Calculated properties

OFR2 run on Pd6Ag2Ge (P-62m), neutral Ge-on-Ag antisite, 27-atom cell finished: density of states within about 0.4 eV of the Fermi level = 0.475 states/eV per atom